First-principles data

cubic indium oxide, zinc–vacancy defect pair (Zn_In–V_In), on In bonded to 6 O at 2.18 Å on average and In bonded to 6 O at 2.19 Å on average, magnetization 4 μB per cell at charge +2 and 3 μB per cell at charge +1 | HISS (remark: the same atoms are lower as another defect; the spin is unsure; the host also self-traps holes; such barriers missed their lab check, and real ones can be far lower) | classical barrier for hole capture at charge state +1 (configuration-coordinate diagram) 0.01 eV | ΔEb for h⁺ capture (Marcus), initial charge state +1 0.01 eV
AbA BcB-stacked Janus bilayer WSSe (S-W-Se/Se-W-S), under +4% biaxial strain, stacking listed bottom to top, anions in uppercase | HSE06 on r²SCAN+rVV10 geometries (remark: not checked against measurements) | Γ-point valence band edge referenced to the upper vacuum level -5.830 eV | layer-projected weight of the valence band maximum (VBM) on layer 1 from the bottom 43 % | layer-projected weight of the valence band maximum (VBM) on layer 2 from the bottom 57 % | K-valley conduction band edge Ec relative to the vacuum level on the upper side -4.744 eV | layer 1 character of the conduction-band minimum (bottom layer = 1) 100 % | layer 2 character of the conduction-band minimum (bottom layer = 1) 0.00 %
Zn_4/α-cristobalite SiO₂(101) with 4.9 single Si–OH groups per nm², lowest-energy structure found, unreacted with the surface | HSE06+D3(BJ)//r²SCAN+rVV10 (remark: the same calculation in r2SCAN+rVV10 missed its lab check) | −E_form per atom of the adsorbed cluster, relative to isolated adatoms (positive = stable) 0.09 eV | average binding energy per atom of the supported cluster, free-atom reference (positive = bound) 0.37 eV | energy to split into supported clusters of 2 and 2 atoms 0.22 eV
near-interfacial O vacancy in the HfO₂/InP(001) heterostructure (In-terminated substrate), 0.3 Å into the amorphous HfO2 from interface 1, the upper cation-terminated (001) face of InP against HfO2, at a site bonded to 1 Hf + 2 In | TASK (remark: one site in one model; a metastable level in HSE06; includes a wider rearrangement of the stack; the same calculation in HSE06 missed its lab check) | ε(+1/0) − E_VBM, InP 0.96 eV
amorphous In-Ga-Zn-O (In:Ga:Zn = 1:1:2), Ga atom (neighbours O at 1.86, 1.86, 1.86 and 1.97 Å; nearest metal Ga at 2.83 Å; 3.33 Å from the defect) at an O vacancy (charge +2; the missing O was bonded to 1 Ga and 3 Zn; nearest metals Zn at 1.7 Å, Zn at 2.4 Å, Ga at 2.4 Å, Zn at 3.0 Å and Ga at 3.3 Å) | LAK ΔSCF on r²SCAN geometries (remark: not checked against measurements; a learned potential made the glass; includes a lasting rearrangement of the glass; without the cell's charged background, about 0.2 eV higher per unit of positive charge) | Ga 2p chemical shift in binding energy, referenced to the average of all Ga sites in the defect-free film 0.47 eV
copper dialuminide (CuAl₂) in I4/mcm, no. 140, randomly distributed substitutional Ar on Al sites, 4% of Al sites, equivalent to 2.9 per 100 total lattice sites | GGA-PBEsol (remark: many defects may have changed form on relaxing) | typical Ar–Ar nearest-neighbor distance 5.00 Å | typical interatomic distance from argon to the closest copper atom 2.87 Å | typical interatomic distance from argon to the closest aluminum atom 2.85 Å | typical Cu–Cu nearest-neighbor distance 2.44 Å | typical interatomic distance from copper to the closest aluminum atom 2.50 Å | typical Al–Al nearest-neighbor distance 2.71 Å
4H-silicon carbide, aluminum–beryllium defect pair (Al_Si–Be_Si), charge-state-specific ground-state geometry | HSE (remark: the spin is unsure; not checked against measurements) | lowest eigenvalue of the elastic dipole tensor in charge state 0 (positive for lattice expansion) -0.4 eV | intermediate eigenvalue of the elastic dipole tensor in charge state 0 (positive for lattice expansion) 6.2 eV | largest eigenvalue of the defect force-dipole tensor at charge 0 (positive when the defect expands the lattice) 7.7 eV
an extra Sb atom in amorphous Ru50Zr50, relaxed from the largest voids, mean over sites | PBEsol on r²SCAN geometries (remark: not checked against measurements; a learned potential made the glass) | E_sol (ref. bulk Sb) -0.41 eV | E_sol at the TS of the minimum-barrier hop (vs. bulk Sb) 0.82 eV
monoclinic hafnium oxide, titanium–lithium defect pair (Ti_Hf–Liᵢ), charge-state-specific ground-state geometry | HSE (remark: the supercell may bias an open shell's anisotropy; not checked against measurements) | dE_f/dε for biaxial strain in the (001) plane, tension positive, q = 0 -1 meV/% | slope of defect formation energy vs. axial tensile strain, uniaxial stress in the [100] direction, q = 0 -12 meV/%
corundum (alumina), zirconium–hydrogen defect pair (Zr_Al–Hᵢ), charge -1, spin 1/2, about C1 symmetry, nucleus: H with 1 Al at 1.68 Å and 1 Zr at 1.77 Å, part of the defect, 1.77 Å from the atom with the most spin | HSE | smallest-magnitude principal value of the ¹H hyperfine tensor -8.00 MHz | ¹H principal hyperfine coupling constant (intermediate in magnitude) -24.1 MHz | ¹H HFC Azz (principal value of largest magnitude) -35.1 MHz
amorphous In-Ga-Zn-O (In:Ga:Zn = 3:1:1), O atom (bonded to 3 In and 1 Ga; 3.89 Å from the defect) at interstitial H (charge -1; as a hydroxyl; nearest metals In at 2.3 Å, Zn at 2.3 Å, Zn at 2.6 Å, In at 2.7 Å and In at 2.8 Å) | r²SCAN (remark: such values missed their lab check; a learned potential made the glass; it may ionize in a larger cell; metals trap two of the electrons, and in HSE06 such forms are almost never as stable as charge +1) | ¹⁷O QCC (C_Q) 2.21 MHz | η (EFG) 0.13
ferroelectric o-phase (Pca21) Hf₀.₅Zr₀.₅O₂ (001) layer between two grounded Ti-terminated TiN (111) contacts, 8 cation layers, ordered alloy, rock-salt TiN pseudomorphic to the film, abrupt, single domain, P = 0 for cubic fluorite, electrode metal of the first plane at the top interface substituted by Mo, P pointing away from the top interface | spin-polarized r²SCAN+rVV10 on geometries relaxed without spin (remark: the same calculation in HSE06 missed its lab check; the film became distorted at an interface) | Schottky barrier for electrons ΦBn (P away from the contact) 1.36 eV | n-type SBH (polarization into the interface) 0.39 eV | hole Schottky barrier height with polarization pointing away from the interface 3.21 eV | Φp (P pointing toward the interface) 4.18 eV
vanadium nitride (VN) in P6̄m2, no. 187, rhenium diffusing by the vacancy mechanism, substituting for V, as a complex with a vacant V site | r²SCAN | QTAIM (Bader) net atomic charge of Re at the saddle point 1.25 e | local magnetic moment on Re in the transition state 0 μB | saddle-point relaxation volume 3.4 Å3 | minimum Re-N distance at the transition state 1.89 Å
a free-standing (011) film of 8 cation layers cut from polar orthorhombic (Pca21) Hf0.5Zr0.5O2, polar axis c, Hf and Zr in alternate planes, with 1 × (O²⁻ added on the positive face and O²⁻ taken off on the negative face) per 37 Å² cell | PBEsol on r²SCAN+rVV10 geometries (remark: not checked against measurements; includes the effect of the field from its faces' net charge; the bare film is only metastable; it may have no barrier to the lower form; only metastable) | energy of the modified slab minus that of the bare slab, per pair of charges added to the faces 0.085 eV
an intermediate of the gas-phase ligand exchange Co(Me-amd)2 + AlCl3 → Co(Me-amd)Cl + Al(Me-amd)Cl2, quartet, with both the old and the new bonds; Me-amd: N,N'-dimethylacetamidinate | PBE0-D3(BJ)//ωB97X-D3(BJ) (remark: not checked against measurements) | enthalpy relative to the separated reactants at 298 K -229.5 kJ/mol
amorphous InZnO_x (In/Zn = 1/1), Zn atom (bonded to 4 O; 2.49 Å from the defect) at interstitial H (charge +1; as a hydroxyl; nearest metals Zn at 2.5 Å, Zn at 2.5 Å, Zn at 2.5 Å, In at 2.7 Å and In at 2.8 Å) | r²SCAN (remark: such values missed their lab check; a learned potential made the glass; includes a lasting rearrangement of the glass) | ⁶⁷Zn quadrupolar coupling constant C_Q 13.5 MHz | η (EFG) 0.22
CaTiO₃-based perovskite alloy with 6 Sr on the Ca sublattice and 6 Hf on the Ti sublattice per 8 formula units, single SQS, zero stress, space group P1, pseudocubic axes with a ≤ b ≤ c | r²SCAN+rVV10 (remark: not checked against measurements) | lattice constant a 4.001 Å | lattice parameter b 4.007 Å | lattice parameter c 4.036 Å | unit-cell volume per formula unit (V/Z) 64.71 Å3
surface reaction SiH₂I₂_ad → SiHI₂_ad + H_ad on Si-terminated CoSi₂(111) in the presence of 6.3 coadsorbed I per nm², slab area 1.12 × 10⁻¹⁴ cm² per cell | harmonic transition-state theory on RPBE//rev-vdW-DF2 (remark: the layer has a lower arrangement that the search missed; the reactant is unbound in this method, so this means little) | decadic logarithm of the forward rate coefficient in s⁻¹ at 200 °C 0.3 | decadic logarithm of the forward rate coefficient in s⁻¹ at 300 °C 2.6 | decadic logarithm of the forward rate coefficient in s⁻¹ at 400 °C 4.2
gaseous TaF5(NMe3), name: pentafluoro(trimethylamine)tantalum | G0W0@ωB97X-D3(BJ)//ωB97X-D3(BJ) (remark: not checked against measurements) | EB of occupied level 1 (numbered from the HOMO, degenerate levels grouped) 11.8 eV | EB of occupied level 2 (numbered from the HOMO, degenerate levels grouped) 13.9 eV | EB of occupied level 3 (numbered from the HOMO, degenerate levels grouped) 13.9 eV | EB of occupied level 4 (numbered from the HOMO, degenerate levels grouped) 14.0 eV | EB of occupied level 5 (numbered from the HOMO, degenerate levels grouped) 14.2 eV | EB of occupied level 6 (numbered from the HOMO, degenerate levels grouped) 14.5 eV
a regular Si atom (as a self-trapping site) near the interface of SiO2 on Si(001) (model 4), 2.9 Å into the amorphous SiO2 from interface 1, at a site bonded to 4 O | r²SCAN (remark: one site in one model; shallow levels aren't counted) | single stable charge state over the full range of EF in the Si gap 0.00 e
SiH₄ adsorbate on the Si termination of NbSi₂(101̄2) with an existing CH₃ adlayer (7.8 CH₃ nm⁻²), slab area 1.53 × 10⁻¹⁴ cm² per cell | rev-vdW-DF2 (remark: the surface itself rearranges; the layer rearranges into a higher form than its reference, and a lower one may exist; may include a further rebuilding of the surface) | net Bader charge of the adsorbate -0.59 e | work function change upon adsorption, ΔΦ 0.05 eV | highest harmonic vibrational frequency of the adsorbate 2108 cm-1
aqueous cleavage of the Ga-O bond of [Ga(OH)3-OSi(OH)3]⁻ (a cluster model of a silicate of Ga) by H2O2 (keeping its O-O bond), 1 M etchant, 3 extra explicit solvent waters, competing path to the lowest found, bond from metal to incoming group forms first | LC-ωPBE-D3(BJ)/SMD//B3LYP-D4 (remark: this method missed its lab check; the metal has fewer neighbors than in many solids, so may react far more easily than its film; the metal may hold too few waters; ωB97M-V's barriers on metals are below measured ones; forms with a further bridge, which can be much lower, were left out) | Δ‡G at 25 °C (greatest increase from the reactants or any preceding local minimum) 77.2 kJ/mol
amorphous GaZnO_x (Ga/Zn = 1/2), O atom (neighbours Ga at 1.89 Å (which has 4 O), Ga at 1.92 Å (4 O), Zn at 2.07 Å (4 O), Zn at 2.25 Å (4 O)), non-defective cell, melt-quench realization 2, spectrum broadened by 1 eV, photon energies calibrated using the experimental ZnO peak | LAK with a full core hole on r²SCAN geometries (remark: not checked against measurements; a learned potential made the glass) | maximum cross-section σ_max of the 1st of 3 O K-edge absorption peaks 1.44 Mb | O K-edge absorption cross section at the 2nd of 3 peaks 0.83 Mb | absolute height of the 3rd of 3 oxygen K-edge absorption peaks 0.41 Mb
shorted LaNiO₃(001)/PbZr₀.₅Ti₀.₅O₃(001)/LaNiO₃(001) MFM stack (tetragonal P4mm ferroelectric, LaO electrode termination), 17 cation planes thick, ending in (Zr,Ti)O2, ordered alloy, cubic perovskite LaNiO3 strained to fit the film, abrupt single-domain model, planes counted from the interface that the polarization points away from | r²SCAN+rVV10 (remark: not checked against measurements; the electrode is strained by up to 5.1%) | LDOS at EF (cation plane 7) 4.3e-06 per eV per cation | LDOS at EF (cation plane 8) 6.9e-08 per eV per cation | LDOS at EF (cation plane 9) 1.7e-06 per eV per cation | LDOS at EF (cation plane 10) 3.4e-07 per eV per cation | LDOS at EF (cation plane 11) 1.8e-05 per eV per cation | LDOS at EF (cation plane 12) 1.1e-05 per eV per cation